Calculated properties

- rutile TiO2 with 1 Y for Ti and 1 V for Ti in 16 formula units, lowest arrangement found, stress-free, space group P1: r2SCAN+rVV10 (remark: not checked against measurements; the rutile cell can't hold a distortion that may lower it) proportion of the valence band edge derived from oxygen states 0.97, fraction of V character at the bottom of the conduction band 0.52, fraction of Ti character at the bottom of the conduction band 0.35, fraction of O character at the bottom of the conduction band 0.13
- anatase TiO2 supercell of 16 formula units with 1 Bi and 1 Ta substituting for Ti, most stable configuration found, fully relaxed cell, P1 symmetry: r2SCAN+rVV10 (remark: not checked against measurements) proportion of the valence band edge derived from oxygen states 0.65, proportion of the valence band edge derived from bismuth states 0.24, proportion of the valence band edge derived from titanium states 0.10, fraction of Ti character at the bottom of the conduction band 0.96
- rock-salt MgO:Hf with 1 Hf_Mg and 1 Mg vacancy in 16 formula units, most stable ordering identified (I4/mmm), optimized at zero stress: r2SCAN+rVV10 (remark: not checked against measurements) proportion of the valence band edge derived from oxygen states 0.97, fraction of O character at the bottom of the conduction band 0.44, fraction of Mg character at the bottom of the conduction band 0.41, fraction of Hf character at the bottom of the conduction band 0.15
- BaTiO3–BaSnO3 perovskite superlattice with (110) orientation, 2 and 2 cation planes in turn, stress-free, space group Pma2: r2SCAN+rVV10 (remark: not checked against measurements) proportion of the valence band edge derived from oxygen states 0.99, fraction of Ti character at the bottom of the conduction band 0.60, fraction of Sn character at the bottom of the conduction band 0.20, fraction of O character at the bottom of the conduction band 0.19
- perovskite-phase SrTiO3 with Ca occupying 4 of the Sr sites and Zr occupying 4 of the Ti sites in 8 formula units, single SQS, zero stress, space group P1: r2SCAN+rVV10 (remark: not checked against measurements) proportion of the valence band edge derived from oxygen states 0.96, fraction of Ti character at the bottom of the conduction band 0.84, fraction of O character at the bottom of the conduction band 0.07, fraction of Zr character at the bottom of the conduction band 0.07